DFT results

Calculations on cubic Sr3PCl3 in No. 221 with GLLB-SC yield an effective mass of electrons of 0.51 m₀.
Calculations on YInSTe in R3m with PBEsol yield an effective mass of electrons of 0.63 m₀.
With WC, we obtain for rhombohedral ZnCdLi2Sb2 in No. 160 (remark: doubtful: the gap is so narrow that the bands may be inverted) an effective mass of electrons of 0.03 m₀.
Calculations on trigonal Sr3S2Te in No. 164 with MVS yield an effective mass of electrons of 0.39 m₀.
Calculations on monoclinic Cd2SbAsS4Br2 in No. 8 with r²SCAN+rVV10+SOC (remark: doubtful) yield an effective mass of electrons of 0.52 m₀.
With r²SCAN+D3(BJ), we obtain for Hf2GeS4Se2 in Cm an effective mass of electrons of 0.67 m₀.
Calculations on monoclinic Sr2OBrI in No. 12 with PBEsol yield an effective mass of electrons of 0.34 m₀.
With PBEsol, we obtain for tetragonal MgRb2SiTe4 in No. 121 an effective mass of electrons of 0.39 m₀.
With vdW-DF, we obtain for orthorhombic Al5PAs3Sb in No. 44 (remark: doubtful) an effective mass of electrons of 0.39 m₀.
With r2SCAN, we obtain for monoclinic Rb4Sn3GeSb2Bi2 in No. 8 (remark: doubtful: the gap is so narrow that the bands may be inverted) an effective mass of electrons of 0.43 m₀.
With PBEsol, we obtain for orthorhombic Na2H4O2BrI in No. 25 an effective mass of electrons of 0.35 m₀.
Calculations on monoclinic Cu4Ag2AsPS8 in No. 6 with r2SCAN yield an effective mass of electrons of 0.24 m₀.